DFT results

## Ga3AlIn2N6 [P31m]
DFT (PBEsol) results
mean atomic volume: 12.5 A^3/atom

## CoAl2 [P-3m1, #164], (11-20) slab, film thickness 4.1 Å
DFT (PBEsol) results
D(E) averaged from about 0.2 eV below to about 0.2 eV above EF: 0.905 states/eV per atom
spin polarisation near the Fermi level: -47.50 %
largest local magnetic moment (spin contribution): 1.400 μ_B

## FeNiB2 [Pmn21, #31], (100) slab, film thickness 6.1 Å
PET-OMat-S (machine-learned potential) results
surface energy γ: 2.79 J m⁻²

## HfTiV2O8 [C222]
DFT (PBEsol) results
mean Hf–neighbor distance (6 nearest neighbors): 2.049 Å

## SnGeS2 [Pmc21], sheet, 2 layers
rev-vdW-DF2 results
remark: doubtful
E_vac − E_VBM: 4.38 eV

## InGaAl2O6 [Cm]
MACE-MPA-0 (machine-learned potential) results
mean atomic volume: 11.2 A^3/atom

## rock-salt cadmium oxide
CHGNet 0.3.0 (machine-learned potential) results
Hill-averaged shear modulus GH: 33.87 GPa
polycrystalline Young's modulus (Hill): 91.66 GPa
stiffness matrix element C11: 146.6 GPa
stiffness matrix element C12: 82.81 GPa
stiffness matrix element C44: 35.25 GPa
VRH Poisson's ratio: 0.353

## Cs2TiCl4Br2 [Imm2, #44], (110) slab, film thickness 6.0 Å
DFT (PBEsol) results
CBM depth below vacuum: 4.36 eV

## Hg2ZnTe3 [Imm2, #44]
Stillinger-Weber (force field) results
mean atomic volume: 31.8 A^3/atom

## epsilon-gallium telluride, two-dimensional structure, N = 2 layers
DFT-LDA results
cleavage energy: 0.19 J m⁻²

## In4AlGaP3As3 [Cm]
DFT (PBE) results
mean Ga–neighbor distance (4 nearest neighbors): 2.501 Å
mean Al–neighbor distance (4 nearest neighbors): 2.474 Å

## IrCuAl2 [Cmme, #67], (110) slab, film thickness 6.5 Å
rev-vdW-DF2 results
remark: doubtful: it includes the strain energy of another functional's geometry
surface energy γ: 1.84 J m⁻²